Calculated properties

Within r2SCAN meta-GGA, CmC₆ [Cmcm] is found to have a V/N of 11.6 Å3/atom.
The (011̄2) surface plane of nickel iridium selenide Ni₃IrSe₈ [R3̄] was studied in r2SCAN meta-GGA, where its surface energy equals 0.52 J m⁻².
ordered BTe₀.₅Se₀.₅ [R3m] was studied in r2SCAN meta-GGA, where its formation energy per atom equals 0.01 eV atom⁻¹.
Cu₆Ga₂Al intermetallic [P6̄2m] was studied in DFT (PBEsol), where its modulus of rigidity (G) equals 51 GPa and its modulus of elasticity equals 136 GPa.
Within r2SCAN meta-GGA, the strontium niobium oxide Sr₂Nb₄O₇ [I4/mmm] is found to have a formation energy per atom of -2.69 eV atom⁻¹.
Within r2SCAN meta-GGA, the (013) surface plane of tantalum molybdenum boride TaMoB₂ [Amm2] is found to have a surface energy of 3.09 J m⁻².
Within r2SCAN+rVV10, the bismuth selenide Bi₈Se [P3̄m1] is found to have a V/N of 32.8 Å3/atom.
ScHf3Ti5 [P-62m] was studied in r2SCAN meta-GGA, where its formation energy per atom equals 0.01 eV atom⁻¹.